- orthorhombic CaScMg₂Si₂ (Pmn2₁): r²SCAN magnetic moment 0.00 μB per atom
- CaNiGe (Pnma): r2SCAN+rVV10 volume 17.6 Å³ per atom